Ge$_{2}$InO$_{7}$Sc [C2], cell parameters taken from YScGe$_{2}$O$_{7}$ by r2SCAN => mean distance to the nearest neighbour 1.825 Å, mean distance from the In site to its 6 nearest neighbours 2.222 Å